DFT results

PET-OMAD-S (machine-learned potential) gives Ru4As6BiP (Cm, no. 8) a G_VRH of 89.93 GPa, a polycrystalline Young's modulus (Hill) of 223.6 GPa, a maximum phonon frequency at Γ (simulation cell) of 341.3 cm⁻¹, a Ru2As3P–Ru2As3Bi mixing energy (Pm endmembers as reference) of 13.54 meV/atom, a ν_VRH of 0.243 and a polycrystalline longitudinal elastic wave velocity vl of 5.475 km s⁻¹.
SevenNet-l3i5 (machine-learned potential) predicts that NiCuAl2 (P3m1, no. 156) has a G_VRH of 36.23 GPa, a polycrystalline Young's modulus (Hill) of 98.86 GPa, a stiffness matrix element C11 of 155.8 GPa, a stiffness matrix element C12 of 100.2 GPa, a stiffness matrix element C13 of 96.27 GPa and a stiffness matrix element C33 of 201.4 GPa.